crystal, case, method, result
wurtzite indium mononitride, Al interstitial, DFT-HSE06, "nearest-neighbour Al–N distance, charge state +3 1.87 Å"
c-boron nitride, Al-for-B substitution, DFT-HSE06, "nearest-neighbour Al–N distance, charge state 0 1.75 Å; aluminum displacement from the lattice site in the 0 charge state 0.00 Å"